TlAg2IrCl6 in R-3; hybrid DFT (HSE06); calculated direct gap E_g^dir 3.32 eV; calculated band gap including spin-orbit coupling 3.04 eV; calculated E_g^dir (with SOC) 3.23 eV